[scalar-relativistic Hartree-Fock] single gas-phase pair of neutral Cl and Mn atoms, lowest electronic state found, relative to the separate atoms (remark: not checked against measurements): interatomic potential energy U(r) at r = 0.2 Å = 8150.8 eV, interatomic potential energy U(r) at r = 0.25 Å = 5166.0 eV, interatomic potential energy U(r) at r = 0.3 Å = 3382.1 eV, interatomic potential energy U(r) at r = 0.35 Å = 2304.8 eV, interatomic potential energy U(r) at r = 0.4 Å = 1614.4 eV, interatomic potential energy U(r) at r = 0.45 Å = 1160.2 eV
[DFT-PBEsol] bare β-Si3N4(0001), band of the C-C stretch of CH3 bonded to C (mixed with the rock of CH3 bonded to C; N-C stretch of CH3 bonded to N; the higher in wavenumber of 2 such; one mode per cell) at the reacting site after the step Hf(NEtMe)4 → Hf(NEtMe)3* + NEtMe*, 1.5 nm² cell (remark: such values missed their lab check in r2SCAN+rVV10; the product may have lower forms): harmonic frequency = 982 1/cm
[HISS] Si2N2O (Cmc21), vacant Si site, net spin 0 μB at charge -2 and 1 μB at charge -3, in a metastable form at charge -3 (remark: a lower electronic state was found; the carrier changes its orbital on the way; one vibration describes it poorly; from an extrapolated curve; such barriers missed their lab check, and real ones can be far lower): classical electron-capture energy barrier from the crossing of the configuration-coordinate curves, initial charge -2 = 0.11 eV
[DFT-PBEsol] rutile cell of 8 TiO2 formula units with substitution of 1 Sr for Ti and 2 F for O, lowest arrangement found, stress-free, space group Imm2, the ideal rutile cell's axes a ≤ b, single domain at 0 K and fixed strain (remark: the same calculation in r2SCAN+rVV10 missed its lab check; undoped rutile TiO2 comes out much too soft): mean static relative permittivity = 35.5, static dielectric tensor component εaa = 37.0, static relative permittivity along the b axis = 37.0, static εr along c = 32.5
[RPBE-D3//r²SCAN+rVV10] GeCl4 adsorbed on the hydroxylated monoclinic HfO2 (-111) surface (2.3 terminal OH/nm² and 2.3 bridging OH/nm²), coverage 0.76 per nm², intact (remark: not checked against measurements; at best metastable, as a reacted form is lower in r2SCAN+rVV10): electronic adsorption energy ΔE_ads, exothermic negative = -0.83 eV
[PBEsol ΔSCF on HSE06 geometries] Al2O3/Al0.25Ga0.75N(0001) stack, O atom (bonded to 3 Al at 1.86 to 1.91 Å; 2.4 Å from the defect's centre; 1.3 Å into the amorphous Al2O3 from the interface at the N face (000-1) of Al0.25Ga0.75N) at an O vacancy (charge +2; 3.2 Å into the amorphous Al2O3 from the interface at the N face (000-1) of Al0.25Ga0.75N) in a stack (remark: atoms' shifts narrowly missed their lab check; one small model of the interface; the glass has partly ordered; includes a wider rearrangement of the stack; atoms move off their sites; not converged with the cell's size): EB(O 1s, with defect) − EB(O 1s, same atom without defect) = 0.69 eV, O 1s core-level shift in the initial-state approximation, with respect to the same atom in the absence of the defect = 0.73 eV
[HSE06-D3(BJ)//r²SCAN+rVV10] 4H-SiC(0001), with one H on each top Si atom, MoOCl4 adsorbed, 0.98 nm² cell (remark: not checked against measurements; an electron probably moves on adsorption; on the hexagonally stacked one of this polytype's two terraces): energy of molecular adsorption, with negative values meaning bound = -0.65 eV
[DD-RSH-CAM] Al7BN8 (Cm), Hf on Al's site, an ordered alloy, on the 4b site with 4 N neighbours at a mean 1.90 Å (remark: the carriers may be the host's own; a charge may not be stable; this method missed its lab check): lowest stable defect charge state = -3 e
[RPBE//rev-vdW-DF2] reaction HCl* + O* → OH* + Cl* on Mo/Si-terminated tetragonal MoSi2(110) (remark: the saddle has no imaginary mode on a rigid slab): E_act vs. separately adsorbed reactants = 0.26 eV
[DFT-r2SCAN] a-InGaZnO4 (cooling rate 3 K/ps), In atom (bonded to 5 O and 1 H; to 6 O without the defect; 1.92 Å from the defect) at an O vacancy holding two H (charge 0; as two H on metals; the missing O was bonded to 2 In and 1 Zn; nearest metals In at 2.0 Å, In at 2.1 Å, Zn at 2.2 Å, Ga at 2.9 Å and Zn at 3.3 Å) (remark: not checked against measurements; a learned potential made the glass; with the core hole its sign may differ): ΔEB(In 1s, initial state) with respect to the pristine-film In average = 0.58 eV, In 1s BE shift (initial state only, same atom, defective minus pristine) = 0.48 eV
[RPBE//rev-vdW-DF2] CuO (P42/mmc) (remark: not checked against measurements; open d shells are described poorly without a U): enthalpy of formation at 298 K from solid Cu and O2 gas at 1 bar (harmonic approximation) = -0.443 eV per atom
[ωB97X-D3(BJ)] gas-phase reaction MoOF4 + Si(NH2)(OSiH3)3 → Mo(NHSi(OSiH3)3)(OH)F4, second reactant: a molecular model of an amino group on oxide; surface modeled: silicon oxynitride: ΔS‡ (298 K, 1 bar, singlet path, vs. separated reactants) = -207.4 J/(mol K), ZPE correction to the singlet barrier height measured from the isolated reactants = -3.1 kJ/mol
[LC-ωPBE-D3(BJ)/SMD//B3LYP-D4 with no outer waters] the aqueous conversion of [RuF3(OH)(H2O)2] (octahedral, triplet) to [RuF3(OH)(H2O)2] (octahedral, singlet) (remark: not checked against measurements): standard ΔG at 25 °C = 85.8 kJ/mol
[ωB97M-V//r²SCAN+rVV10] H2 adsorbate on a clean TiO2(101) substrate (anatase phase), coverage 0.86 per nm², intact: electronic adsorption energy ΔE_ads, exothermic negative = -0.17 eV
[rev-vdW-DF2] C2H5OH* on an otherwise adsorbate-free Pd(111) facet, coverage 0.95 per nm², intact: shortest O-Pd bond length between adsorbate and surface = 2.33 Å
[TASK on r²SCAN+rVV10 geometries] ZrN/Al0.67Sc0.33N/ZrN stack in short circuit ((0001)-oriented wurtzite film, N-terminated (111) electrodes), 8 cation planes thick, ordered alloy with zigzag chains of the rarer cation, rock-salt ZrN strained to fit the film, abrupt single-domain model (remark: not checked against measurements; an electrode reconstructed): internal electric field along the film normal (positive along the polarization) = -5.0 MV/cm
[DFT-r2SCAN] β-Ga2O3:Br (C2/m) with [Br] = 1.6×10²¹ cm⁻³ (2.78% of the O sites), periodic array of neutral dopants, site beside 3 Ga (1 of them tetrahedral), at the undoped r2SCAN lattice (remark: not checked against measurements; forms that distort the whole host were lower): average linear lattice strain if the cell were allowed to relax = 1.015 %, lattice strain along a if the cell were freed = 0.981 %, lattice strain along b if the cell were freed = 0.821 %, lattice strain normal to a and b if the cell were freed = 1.242 %, lattice strain Δa/a0 normalised by the number of dopant atoms per unit volume = 6.40 Å³, computed lattice-strain component of ΔEg upon doping = -0.246 eV
[r²SCAN-D4//ωB97X-D3(BJ)] the gas-phase dissociation BHMeCl → BMeCl + H (remark: not checked against measurements): bond dissociation energy (BDE) at 0 K = 4.20 eV
[RPBE//r²SCAN+rVV10] otherwise clean 1 ML Ge/Si(001)-(2×1), reaction SiH2CH3* → SiH2* + CH3* (decomposition of an adsorbed fragment; the group's CH3 moves to a surface Ge atom that is two bonds from its site, and its Si atom bonds to a surface Ge atom that is two bonds from its site) at the two atoms of one dimer (Ge-SiH2CH3 and Ge-H), 2.36 nm² cell (remark: r2SCAN+rVV10 missed its lab check on barriers; a state with two lone dangling bonds may have a lower, spin-polarized form; a structure isn't fully relaxed): E_act = 1.88 eV, ΔE‡_rev = 1.31 eV
[rev-vdW-DF2//r²SCAN+rVV10] bare Cu(111), full inhibitor layer of aniline (bound by aniline → C6H6N* + ½ H2), 1.48 nm² cell, 5.4 molecules per nm² (remark: r2SCAN+rVV10 missed its lab check on layers' densities and losses; the full layer is unfavourable at 200 °C and 100 Pa): mean energy of reaction per molecule = -0.05 eV, reaction energy of putting back the most weakly held molecule = 0.28 eV
[B2GP-PLYP-D3(BJ)//ωB97X-D3(BJ)] gas-phase dissociative electron attachment e⁻ + MoOCl(OiPr) → MoOCl⁻ + OiPr (remark: not checked against measurements; a ground state's spin is unsure): thermodynamic energy threshold E_thr at 0 K = 2.91 eV
[LAK + Boltzmann transport with a constant mean free path] TiPtSi (Pnma), r2SCAN structure, axes b < a < c (remark: the same calculation in r2SCAN missed its lab check): effective carrier density derived from the magnitude of the averaged Hall coefficient at 295 K = 0.125 ×10²² cm⁻³, Hall mobility per nm of mean free path at 295 K = 5.10 cm²/(V s)
[rev-vdW-DF2//r²SCAN+rVV10] pristine W(110), reaction [C4H7O]* + Mo(PhEt)2 → [C4H7O]Mo(PhEt)* + PhEt (Mo(PhEt)2 = bis(ethylbenzene)molybdenum) at a full inhibitor layer of butanal (bound by butanal → C4H7O* + ½ H2; 4.0 per nm²), less one molecule per cell,, 1.48 nm² cell (remark: not checked against measurements): E(separated products) − E(separated reactants) = -0.76 eV
[r²SCAN ΔSCF] a-InGaZnO (In:Ga:Zn = 3:1:1), Zn atom (neighbours O at 1.93, 1.96, 2.02 and 2.12 Å; nearest metal Zn at 3.10 Å; 2.3 Å from the defect) at an O vacancy (charge +2; the missing O was bonded to 2 In and 2 Zn; nearest metals In at 2.0 Å, Zn at 2.3 Å, Zn at 2.3 Å, In at 3.0 Å and Zn at 3.4 Å) (remark: not checked against measurements; a learned potential made the glass; includes a lasting rearrangement of the glass; without the cell's charged background, about 0.2 eV higher per unit of positive charge): Zn 2p core-level binding energy shift relative to the Zn average in the defect-free film = 0.74 eV